Computed values

According to r2SCAN, a gallium-on-tin substitution in Ba2Zn2GeSn in P-6m2, #187 (1 of 4 replaced) (remark: doubtful: the average over energy may be far from the value at the Fermi level itself, and can even change the other way) has an average DOS within approximately ±0.4 eV of the Fermi level of 0.344 states/eV per atom.